{"formula": "Y2Sc2AlN5", "sg": "C2/m", "case": "(100) surface, 18.8 Å film", "xc": "HSE12s", "E_vac − E_VBM [eV]": 2.90}
{"formula": "KZnP", "case": "(11-20)-oriented film, thickness: approx. 10 Å, indexing: ordered cell, substitution: Cs for outermost K", "xc": "SCAN+rVV10", "E_vac − E_VBM [eV]": 3.27}
{"formula": "AlGeP", "sg": "P3m1", "case": "(11-20) surface, 3.9 Å film", "xc": "HSE06", "E_vac − E_VBM [eV]": 5.61}
{"formula": "CdZn3Se2Te2", "sg": "P3m1, #156", "case": "(11-20) surface plane, 8.4 Å thick", "xc": "HISS", "E_vac − E_VBM [eV]": 6.26}
{"formula": "K2NiF4-type dicalcium silicate", "case": "(100) surface plane, 8.9 Å thick", "xc": "HSEsol", "E_vac − E_VBM [eV]": 5.01}
{"formula": "Bi2SSeI2", "case": "Te substituting for I (site 2 of 2) in a sheet, 1 in 12", "xc": "HSE06", "remark": "doubtful", "E_vac − E_VBM [eV]": 6.55}
{"formula": "Pb4CdS3Se2", "sg": "R3m, #160", "case": "(11-20) surface plane, 6.2 Å thick", "xc": "HISS", "remark": "doubtful: the cell's symmetry or starting geometry may have kept it from a lower structure", "E_vac − E_VBM [eV]": 5.28}
{"formula": "Tl3Cd2I7", "sg": "Pbam, #55", "case": "(010) surface plane, 22.1 Å thick", "xc": "HSE06", "E_vac − E_VBM [eV]": 6.09}